Simulation summary

We ran PBEsol on the (001) surface of diamond cubic Si (Fd-3m) (9.5 Å film, hydrogen-capped) and found that its distance between the film's outermost nuclei other than H is 8.088 Å and its shortest distance between two atoms other than H is 2.338 Å.

We ran LDA on the (110) face of Ge (Ia$\bar{3}$) (7.3 Å film, hydrogen-capped) and found that its distance between the film's outermost nuclei other than H is 6.920 Å and its shortest distance between two atoms other than H is 2.390 Å.

When the (001) face of SiGe (Pmma) (16.8 Å film, hydrogen-capped) is calculated with PBE, the distance between the film's outermost nuclei other than H is 15.28 Å and the shortest distance between two atoms other than H is 2.388 Å.

When the (11$\bar{2}$0) face of 2H-SiC (7.7 Å film, hydrogen-capped) is calculated with PBEsol, the distance between the film's outermost nuclei other than H is 6.135 Å and the shortest distance between two atoms other than H is 1.874 Å.